When hexagonal Mg2PtSi [P63/mmc, hexagonal] is calculated with r²SCAN, the critical temperature T_c (Coulomb pseudopotential μ* = 0.10) is 0.00 K and the critical temperature T_c (Coulomb pseudopotential μ* = 0.16) is 0.00 K.
When tetragonal BaCuAl6 [P4/mmm, tetragonal] is calculated with r²SCAN, the critical temperature T_c (Coulomb pseudopotential μ* = 0.10) is 0.31 K and the critical temperature T_c (Coulomb pseudopotential μ* = 0.16) is 0.00 K.
When Zr3AlC [Cmcm] is calculated with r²SCAN, the critical temperature T_c (Coulomb pseudopotential μ* = 0.10) is 1.1 K and the critical temperature T_c (Coulomb pseudopotential μ* = 0.16) is 0.18 K.
We ran PBEsol+SOC on Y2PdPt3Al2 [P3m1] and found that its critical temperature T_c (Coulomb pseudopotential μ* = 0.10) is 0.23 K and its critical temperature T_c (Coulomb pseudopotential μ* = 0.16) is 0.00 K.
We ran r²SCAN on orthorhombic SrPd4B [Pnma, orthorhombic] and found that its critical temperature T_c (Coulomb pseudopotential μ* = 0.10) is 0.00 K and its critical temperature T_c (Coulomb pseudopotential μ* = 0.16) is 0.00 K.
We ran r²SCAN on rhombohedral La8As4Se3S [R-3m, rhombohedral] and found that its critical temperature T_c (Coulomb pseudopotential μ* = 0.10) is 0.00 K and its critical temperature T_c (Coulomb pseudopotential μ* = 0.16) is 0.00 K.
When Zr4Rh7Ge6 [Im-3m] is calculated with r²SCAN, the critical temperature T_c (Coulomb pseudopotential μ* = 0.10) is 0.28 K and the critical temperature T_c (Coulomb pseudopotential μ* = 0.16) is 0.00 K.
When orthorhombic Y2AgS [Cmcm, orthorhombic] is calculated with r²SCAN, the critical temperature T_c (Coulomb pseudopotential μ* = 0.10) is 0.42 K and the critical temperature T_c (Coulomb pseudopotential μ* = 0.16) is 0.00 K.